First-principles data

Y on Ta's site in amorphous TaC, mean over sites
functional: RPBE on r2SCAN geometries
remark: not checked against measurements; a learned potential made the glass; some hops end in hardly any well; some hops differ from the host atom's; sites were chosen for an easy hop of the host's atom
activation energy offset from tantalum self-diffusion by vacancy hopping (migration energy difference minus vacancy binding energy): -1.58 eV

zinc in place of an tantalum atom in amorphous Cu50Ta50, sample mean, one value per site
functional: RPBE on r2SCAN geometries
remark: the same calculation in r2SCAN missed its lab check; a learned potential made the glass; only 2 sites gave a value; sites were chosen for an easy hop of the host's atom
activation energy offset from tantalum self-diffusion by vacancy hopping (migration energy difference minus vacancy binding energy): -0.24 eV